Q: What does r2SCAN+D3(BJ)-ATM give for Ba substituting for Sc in ScAlO3 perovskite (Pnma) (1 in 8) (remark: doubtful: it includes the strain energy of another functional's geometry)?
A: The energy of substitution is 6.89 eV.

Task: estimate the SevenNet-l3i5 (machine-learned potential) result for Ga2CrAlO6 (R3).
Answer: bulk elastic modulus 203 GPa

Q: What does DFT (PBEsol) give for a Cd atom occupying a Ca lattice site in trigonal Ca2Pd6As3 (P31m) (sublattice concentration 1/6)?
A: The density of states N(E) averaged over approximately EF ± 0.4 eV is 0.367 states/eV per atom.

Task: estimate the hybrid DFT (HSE06) result for the (100) surface of orthorhombic Ga5NAs4 (Imm2) (7.7 Å thin film).
Answer: valence band maximum below the vacuum level 5.71 eV

Q: What does hybrid DFT (HSE06) give for a Sn atom occupying an As lattice site (site 3 of 3) in orthorhombic Y2CoNi3As4 (C222) (sublattice concentration 1/12)?
A: The energy of substitution is 1.19 eV.

Q: What does r2SCAN+D3(BJ) give for an Au atom occupying an In lattice site in Bi2Te3-type indium(III) telluride (7.14% Au doping)?
A: The unit-cell parameter a is 4.246 angstrom, the cell length c is 29.34 angstrom, the average distance from the dopant site to its 6 nearest neighbors is 2.845 angstrom and the per-atom volume change ΔV/V0 is -1.017 %.

Q: What does hybrid DFT (HSE06) give for the (100) surface of CaPdCuGa2 (I-4m2) (4.2 Å film)?
A: The calculated band-gap energy is 0.00 eV.

Q: What does DFT (r2SCAN) give for Rb substituting for Ba in Ba2ZnSi2O7 (C2/c) (25% Rb)?
A: The M_tot per cell is 1 μ_B and the largest single-site spin moment (m_max) is 0.160 μ_B.

Q: What does hybrid DFT (HSE06) give for a neutral Mn-site vacancy (site 2 of 3) in rhombohedral Mn5O8 (R-3m) (supercell of 26 atoms)?
A: The M_tot per cell is 31 μ_B and the largest single-site spin moment (m_max) is 4.243 μ_B.

Q: What does DFT (r2SCAN) give for monoclinic Ba2Mg4Te5S (C2)?
A: The me* is 0.40 m0.

Q: What does optB88-vdW give for the (11-20) surface of rhombohedral CsLiTlBi (R3m) (7.3 Å thin film)?
A: The calculated minimum direct energy gap is 0.467 eV.

Q: What does DFT-LDA give for the (001) surface of monoclinic Sn3AsTe2 (C2/m) (19.7 Å thin film)?
A: The E_vac − EF is 4.85 eV.